First-principles data

* BiSbO₄ (space group Cmmm, orthorhombic), neutral missing O atom (3-fold site), 24-atom host supercell, chemical potentials taken from the elemental phases: GGA-PBEsol E_form 1.90 eV
* (1 1 0)-oriented ordered TaGa₀.₅Al₀.₅ surface (space group Pmmm, orthorhombic), 7.0 Å slab: GGA-PBEsol average nearest-neighbor distance 2.751 Å, height difference between the highest and lowest nuclei in the film 5.052 Å, shortest interatomic distance 2.706 Å
* YCI (space group C2/m, monoclinic), free-standing 2D crystal, 1 layer thick: rev-vdW-DF2 near-Fermi-level density of states (DOS, window half-width ≈ 0.2 eV) 0.300 states/eV per atom
* ordered Sn₀.₁₂₅Ge₀.₁₂₅Si₀.₇₅ (space group P4̄2m, tetragonal), neutral Si antisite on the Ge site, 32 atoms per supercell: SCAN calculated largest Eg near the Fermi energy 0.400 eV, calculated energy separation between the highest filled and lowest empty states 0.400 eV
* HfSeTe, Sb on the Se site in a sheet, 14.3% Sb doping: LDA (remark: doubtful) work function φ 5.26 eV
* Sr₂HfTiO₆ (space group I4/m, tetragonal): GGA-PBE mean atomic volume 13.1 Å³ per atom
* TiS₂ (space group I4₁/amd, tetragonal), neutral interstitial S, 24 atoms per supercell: rSCAN calculated largest Eg near the Fermi energy 0.217 eV, calculated energy separation between the highest filled and lowest empty states 0.217 eV [expt.: undoped TiS2 (C6 (CdI2 type), P-3m1): optical gap 0.7 eV (298 K, near-stoichiometric, slightly Ti-rich)]
* PbSnO₂ (space group Pmm2, orthorhombic): rVV10 lattice parameter a 3.980 Å, b lattice parameter 11.94 Å, unit-cell edge length c 4.989 Å, theoretical density 7.519 g/cm3, average nearest-neighbor distance 2.271 Å, avg. interlayer spacing 4.989 Å